Relaxed structures from a DFT study of CF adsorbed on Ru(0001) precovered with 5.9 I per nm²

They can include metastable forms and reference structures, such as a clean host or a free molecule. Learned potentials proposed many of the starting structures, and made any amorphous part.

A slab (CFI6Ru64), relaxed in rev-vdW-DF2 with the first 32 atoms held:
72
Lattice="10.8425 0 0 -5.4212 9.3898 0 0 0 22.5" pbc="T T F"
Ru 0 1.565 6
Ru 2.711 1.565 6
Ru 5.421 1.565 6
Ru 8.132 1.565 6
Ru -1.355 3.912 6
Ru 1.355 3.912 6
Ru 4.066 3.912 6
Ru 6.777 3.912 6
Ru -2.711 6.26 6
Ru 0 6.26 6
Ru 2.711 6.26 6
Ru 5.421 6.26 6
Ru -4.066 8.607 6
Ru -1.355 8.607 6
Ru 1.355 8.607 6
Ru 4.066 8.607 6
Ru 1.355 0.783 8.138
Ru 4.066 0.783 8.138
Ru 6.777 0.783 8.138
Ru 9.487 0.783 8.138
Ru 0 3.13 8.138
Ru 2.711 3.13 8.138
Ru 5.421 3.13 8.138
Ru 8.132 3.13 8.138
Ru -1.355 5.477 8.138
Ru 1.355 5.477 8.138
Ru 4.066 5.477 8.138
Ru 6.777 5.477 8.138
Ru -2.711 7.825 8.138
Ru 0 7.825 8.138
Ru 2.711 7.825 8.138
Ru 5.421 7.825 8.138
Ru 0.011 1.569 10.252
Ru 2.723 1.553 10.258
Ru 5.427 1.554 10.268
Ru 8.136 1.568 10.265
Ru -1.353 3.917 10.26
Ru 1.365 3.921 10.267
Ru 4.074 3.92 10.284
Ru 6.781 3.91 10.272
Ru -2.703 6.262 10.277
Ru 0.018 6.262 10.258
Ru 2.709 6.252 10.28
Ru 5.397 6.258 10.296
Ru -4.059 8.601 10.254
Ru -1.355 8.61 10.266
Ru 1.366 8.59 10.295
Ru 4.059 8.601 10.258
Ru 1.36 0.778 12.295
Ru 4.074 0.762 12.325
Ru 6.806 0.797 12.326
Ru 9.505 0.792 12.29
Ru 0.01 3.142 12.327
Ru 2.704 3.093 12.318
Ru 5.426 3.117 12.314
Ru 8.154 3.15 12.325
Ru -1.321 5.465 12.331
Ru 6.768 5.491 12.322
Ru -2.732 7.836 12.325
Ru -0.042 7.827 12.345
Ru 5.436 7.849 12.305
Ru 1.303 5.463 12.372
Ru 4.08 5.416 12.498
Ru 2.718 7.869 12.454
C 2.619 6.248 13.628
I 8.348 0.192 14.597
I 1.364 2.217 14.577
I -4.225 7.405 14.631
I -1.952 4.298 14.691
I -0.735 8.989 14.713
I 4.882 3.984 14.75
F 2.524 6.251 14.982

A slab (CFI6Ru64), relaxed in rev-vdW-DF2 with the first 32 atoms held:
72
Lattice="10.8425 0 0 -5.4212 9.3898 0 0 0 22.5" pbc="T T F"
Ru 0 1.565 6
Ru 2.711 1.565 6
Ru 5.421 1.565 6
Ru 8.132 1.565 6
Ru -1.355 3.912 6
Ru 1.355 3.912 6
Ru 4.066 3.912 6
Ru 6.777 3.912 6
Ru -2.711 6.26 6
Ru 0 6.26 6
Ru 2.711 6.26 6
Ru 5.421 6.26 6
Ru -4.066 8.607 6
Ru -1.355 8.607 6
Ru 1.355 8.607 6
Ru 4.066 8.607 6
Ru 1.355 0.783 8.138
Ru 4.066 0.783 8.138
Ru 6.777 0.783 8.138
Ru 9.487 0.783 8.138
Ru 0 3.13 8.138
Ru 2.711 3.13 8.138
Ru 5.421 3.13 8.138
Ru 8.132 3.13 8.138
Ru -1.355 5.477 8.138
Ru 1.355 5.477 8.138
Ru 4.066 5.477 8.138
Ru 6.777 5.477 8.138
Ru -2.711 7.825 8.138
Ru 0 7.825 8.138
Ru 2.711 7.825 8.138
Ru 5.421 7.825 8.138
Ru -1.353 3.917 10.248
Ru 0.005 1.56 10.258
Ru 2.718 1.555 10.271
Ru 5.423 1.561 10.252
Ru 8.138 1.562 10.254
Ru 1.366 3.916 10.265
Ru 4.066 3.924 10.292
Ru 6.782 3.912 10.268
Ru -2.71 6.266 10.272
Ru 0.024 6.26 10.251
Ru 2.714 6.251 10.278
Ru 5.401 6.264 10.311
Ru -4.065 8.597 10.274
Ru -1.361 8.607 10.263
Ru 1.364 8.594 10.278
Ru 4.074 8.592 10.281
Ru 1.344 0.785 12.312
Ru 4.083 0.77 12.315
Ru 6.786 0.799 12.295
Ru 9.482 0.792 12.311
Ru 0.005 3.142 12.306
Ru 2.701 3.102 12.345
Ru 5.426 3.113 12.304
Ru 8.152 3.142 12.307
Ru -1.322 5.465 12.307
Ru 6.793 5.475 12.332
Ru -2.697 7.848 12.339
Ru -0.023 7.82 12.323
Ru 1.297 5.454 12.367
Ru 5.46 7.84 12.371
Ru 2.703 7.875 12.447
Ru 4.083 5.426 12.504
C 2.602 6.257 13.62
I 8.083 0.24 14.574
I 1.075 2.253 14.599
I -2.468 4.608 14.58
I -1.22 8.664 14.595
I 4.635 3.831 14.713
F 2.491 6.258 14.971
I 5.867 7.667 15

A slab (CFI6Ru64), relaxed in rev-vdW-DF2 with the first 32 atoms held:
72
Lattice="10.8425 0 0 -5.4212 9.3898 0 0 0 22.5" pbc="T T F"
Ru 0 1.565 6
Ru 2.711 1.565 6
Ru 5.421 1.565 6
Ru 8.132 1.565 6
Ru -1.355 3.912 6
Ru 1.355 3.912 6
Ru 4.066 3.912 6
Ru 6.777 3.912 6
Ru -2.711 6.26 6
Ru 0 6.26 6
Ru 2.711 6.26 6
Ru 5.421 6.26 6
Ru -4.066 8.607 6
Ru -1.355 8.607 6
Ru 1.355 8.607 6
Ru 4.066 8.607 6
Ru 1.355 0.783 8.138
Ru 4.066 0.783 8.138
Ru 6.777 0.783 8.138
Ru 9.487 0.783 8.138
Ru 0 3.13 8.138
Ru 2.711 3.13 8.138
Ru 5.421 3.13 8.138
Ru 8.132 3.13 8.138
Ru -1.355 5.477 8.138
Ru 1.355 5.477 8.138
Ru 4.066 5.477 8.138
Ru 6.777 5.477 8.138
Ru -2.711 7.825 8.138
Ru 0 7.825 8.138
Ru 2.711 7.825 8.138
Ru 5.421 7.825 8.138
Ru -1.354 3.912 10.242
Ru 0.003 1.551 10.259
Ru 2.716 1.573 10.265
Ru 5.425 1.555 10.267
Ru 8.134 1.561 10.269
Ru 1.377 3.922 10.272
Ru 4.053 3.921 10.294
Ru 6.777 3.912 10.257
Ru -2.705 6.255 10.264
Ru 0.03 6.253 10.281
Ru 2.714 6.268 10.278
Ru 5.408 6.252 10.299
Ru -4.05 8.606 10.267
Ru -1.368 8.609 10.265
Ru 1.362 8.606 10.261
Ru 4.07 8.598 10.257
Ru 1.363 0.759 12.314
Ru 4.062 0.777 12.312
Ru 9.464 0.781 12.336
Ru -0.003 3.128 12.278
Ru 5.413 3.131 12.307
Ru 8.138 3.132 12.294
Ru -1.336 5.47 12.295
Ru 6.806 5.476 12.324
Ru -2.71 7.792 12.337
Ru -0.012 7.851 12.311
Ru 5.445 7.855 12.33
Ru 6.793 0.777 12.358
Ru 2.692 3.102 12.358
Ru 2.718 7.886 12.354
Ru 1.331 5.466 12.481
Ru 4.107 5.462 12.491
C 2.719 6.413 13.631
I 8.324 1.837 14.629
I 1.097 3.722 14.612
I -2.518 6.022 14.604
I -0.369 9.228 14.637
I 4.932 4.129 14.737
I -4.753 9.045 14.703
F 2.698 6.546 14.983
